monoclinic Ra2SrSeS2 (space group C2/c, #15)
functional: HSE06 hybrid DFT
remark: doubtful: it includes the strain energy of another functional's geometry
energy of mixing from Ra2SrS3 and Ra2SrSe3 in the Immm structure: 5.959 meV/atom

Ca2PdSe (space group R-3m)
functional: r2SCAN meta-GGA
remark: without LO-TO splitting
highest zone-center phonon frequency: 247 cm⁻¹

Sr2TaNO3 (space group Cmcm)
functional: HSE06 hybrid DFT
computed band gap: 2.0 eV

tetragonal PbSe2 (space group I4/mcm, #140)
functional: r2SCAN meta-GGA
remark: doubtful: the gap is so narrow that the bands may be crossed or inverted
computed band gap: 0.1 eV